CuMoO₄-III; PBEsol (remark: not the ground state; doubtful: the moment doesn't fit the electron count, so bands are partly filled on this k-mesh); density of states within about 0.4 eV of the Fermi level 0.230 states/eV per atom; spin polarisation near the Fermi level -15.02 %; largest spin moment on one atom 0.535 μB
C₂Nb₅ (space group P1̄), neutral missing Nb atom (site 2 of 3), calculated in a cell of 28 atoms; HSE06; density of states within about 0.4 eV of the Fermi level 0.482 states/eV per atom
MoRu5 (space group P-6m2), Ni substituting for Ru (site 4 of 6), 10% Ni; LDA; density of states within about 0.4 eV of the Fermi level 0.923 states/eV per atom
cubic perovskite SrFeO3 (space group Pm-3m); PBEsol; density of states within about 0.4 eV of the Fermi level 0.243 states/eV per atom; spin polarisation near the Fermi level -34.63 %; largest spin moment on one atom 2.658 μB; vs experiment: ordered moment 2.7 μB (cubic perovskite, for Fe, 77 K, stoichiometric, helical order)
AlCCe₃ (space group R3̄m), substitutional Ga impurity at the Al site, 1 of 7 replaced; PBEsol; density of states within about 0.4 eV of the Fermi level 2.835 states/eV per atom; spin polarisation near the Fermi level 24.90 %; net spin moment of the cell 8.492 μB; largest spin moment on one atom 0.312 μB
FePd₆Y (space group P4/mmm), neutral missing Y atom, calculated in a cell of 32 atoms; r2SCAN+rVV10; density of states within about 0.4 eV of the Fermi level 0.727 states/eV per atom; spin polarisation near the Fermi level -25.59 %; net spin moment of the cell 18.64 μB; largest spin moment on one atom 3.638 μB
LaAl2Si2 (space group P-3m1), neutral Al interstitial, 45-atom cell; r2SCAN; density of states within about 0.4 eV of the Fermi level 0.327 states/eV per atom
AgCCa₂ (space group Cmcm); PBEsol; density of states within about 0.4 eV of the Fermi level 0.639 states/eV per atom